Computed values

compound; space group; case; theory; calculated energy gap [eV]
ordered Sn0.5Ge0.5Te; #8; -; HSE06; 0.68
GeP2S6Zn; #146; -; r2SCAN; 2.06
O5SSi; #15; -; r2SCAN+rVV10; 6.31
SrAg2GeSe4; I222; -; HSE06; 0.79
NaPbF3; P63; -; DD-r2SCANH with spin-orbit coupling; 7.42
F2H2O2Si; #14; -; HSE06; 8.28
Br2CdGa2Ge2Te2; #164; -; G0W0 with spin-orbit coupling; 1.34
NaS2Sc; #166; start: r²SCAN; GW (G0W0@r2SCAN); 3.41